r²SCAN+rVV10 with HSE06 band edges gives the 2D heterostructure WSSe/ZrS₂ (remark: this method failed a lab check: barrier for holes) a hole barrier from the lower sheet into the upper of -1.71 eV. r²SCAN+rVV10 gives SrF₂(110) on a CdTe(110) substrate a work of separation of 0.240 J/m², a shortest distance across of 2.22 Å and an interface dipole of -0.867 eV. r²SCAN+rVV10 predicts that bcc W(110) on a rhombohedral Al₂O₃(011̄2) substrate (remark: this method failed a lab check: work of separation) has a work of separation of 2.09 J/m². r²SCAN+rVV10 predicts that Ru(101̄0) on a B₆O(101̄1) substrate, fit 2 has a shortest distance across of 2.16 Å and an interface dipole of -0.198 eV. r²SCAN+rVV10 predicts that Pd(111) on quartz-type SiO₂(0001) (remark: this method failed a lab check: a work of adhesion's change between two substrates) has a work of separation of 0.410 J/m², a work of adhesion (at most twice the metal's surface energy) of 0.414 J/m² and a contact angle of 141 degrees. DFT (r2SCAN) gives Lu2AgGa3 (P3m1) an energy of formation of -0.57 eV per atom. a dielectric-dependent hybrid+SOC gives PbZr0.5Ti0.5O3/CaHf0.5Sn0.5O3 on YLuO3(001) a hole barrier from the first layer into the second of 1.54 eV, a theoretical first layer's gap of 3.16 eV and a theoretical second layer's gap of 6.49 eV. DFT (r2SCAN) predicts that tetragonal Ba(BF₄)₂ (barium tetrafluoroborate) (P4̄n2) has a net moment of 0.00 μB per atom.